Simulation summary

LiIrSn2 (Fm-3m); DFT (r2SCAN); rigidity modulus 20 GPa; Young's modulus (Y) 58 GPa
hexagonal vanadium diboride; DFT (r2SCAN); magnetization M 0.00 Bohr magnetons per atom